crystal, system, method, remark, electronic dielectric constant along a, high-frequency relative permittivity ε∞ in the b direction, electronic (ion-clamped) permittivity along c
periodic anatase TiO2/SnO2 (100) heterostructure, "3 and 1 cation planes in turn, stress-free, space group Pmma, the ideal anatase cell's axes", PBEsol, the same calculation in PBEsol on the r2SCAN+rVV10 structure missed its lab check, 6.08, 5.76, 5.60
RP-phase Sr4Ti3O10 with 2 Hf_Ti per 2 f.u., "lowest-energy ordering found, relaxed to zero stress, SG P21/c, in-plane axes of the ideal Ruddlesden-Popper cell labeled a ≤ b", PBEsol on r²SCAN+rVV10 geometries, this method missed its lab check; the Ruddlesden-Popper cell can't hold tilts that may lower it; its symmetry isn't settled, 5.19, 5.19, 5.06
anatase TiO2 with 2 W_Ti + 1 Ti vacancy per 16 f.u., "lowest-energy configuration found, zero stress, space group C2, axes of the ideal anatase cell with a ≤ b", PBEsol on r²SCAN+rVV10 geometries, this method missed its lab check, 6.52, 6.52, 5.91
perovskite SrZrO3 with 1 La_Sr and 1 Li_Sr substitutions in 8 formula units, "unstressed, most stable arrangement identified, Pm space group, pseudo-cubic notation with a ≤ b ≤ c", PBEsol, the same calculation in PBEsol on the r2SCAN+rVV10 structure missed its lab check, 4.71, 4.67, 4.67
rutile TiO2 with 1 Sr for Ti and 1 O vacancy in 12 formula units, "lowest arrangement found, stress-free, space group P1, the ideal rutile cell's axes a ≤ b", PBEsol, the same calculation in PBEsol on the r2SCAN+rVV10 structure missed its lab check; the rutile cell is probably only metastable; the rutile cell is partly reconstructed; the rutile cell can't hold a distortion that may lower it, 6.14, 6.26, 6.60
rutile TiO2 supercell (16 formula units) containing 1 interstitial H plus 1 Nd substituting for Ti, "stress-free P1 cell, most stable atomic arrangement found, axes from the ideal rutile unit cell (a ≤ b)", PBEsol, the same calculation in PBEsol on the r2SCAN+rVV10 structure missed its lab check; the rutile cell is partly reconstructed; the rutile cell can't hold a distortion that may lower it, 6.78, 6.74, 7.86
perovskite BaZrO3 with 1 Bi_Ba and 1 Na_Ba substitutions in 8 formula units, "unstressed, most stable arrangement identified, Pm space group, pseudo-cubic notation with a ≤ b ≤ c", PBEsol on r²SCAN+rVV10 geometries, this method missed its lab check, 5.01, 4.93, 4.92
rutile cell of 16 TiO2 formula units in which carbon replaces 1 of the titanium atoms, "stress-free, space group Cm, the ideal rutile cell's axes a ≤ b", PBEsol, the same calculation in PBEsol on the r2SCAN+rVV10 structure missed its lab check, 6.57, 6.66, 7.85